VBr₂ (space group P3̄m1, No. 164), at 300 K | r²SCAN+U+rVV10 | median mean free path (MFP) of heat-conducting phonons 38 nm | median velocity of the phonons responsible for heat conduction 2.1 km/s | median τ of heat-carrying phonons 15 ps
SrAg₂Se₂ (space group P3̄m1, No. 164), conduction electrons | HSE06 + spin-orbit coupling | 900 K Seebeck coefficient when doped to 1e+18 carriers per cubic centimeter -402 μV/K | 900 K Seebeck coefficient when doped to 1e+19 carriers per cubic centimeter -213 μV/K | 900 K Seebeck coefficient when doped to 1e+20 carriers per cubic centimeter -76 μV/K
luzonite-type In₀.₇₅Ga₀.₂₅As (space group P4̄3m, No. 215), conduction electrons | HSE06 + spin-orbit coupling | maximum S²σ/τ at 300 K 0.68 ×10¹⁰ W/(m K² s) | maximum S²σ/τ at 600 K 1.9 ×10¹⁰ W/(m K² s) | maximum S²σ/τ at 900 K 4.3 ×10¹⁰ W/(m K² s)
K₂CoS₂ (space group Ibam, No. 72) | r²SCAN+rVV10 | phonon cut-off frequency ν_max 327 1/cm | maximum longitudinal phonon frequency at the Gamma point 324 1/cm | average phonon frequency 163 1/cm | equivalent Debye temperature for the first phonon frequency moment 314 K | widest gap in the phonon density of states 66 1/cm | E_ZPE 30.4 meV/atom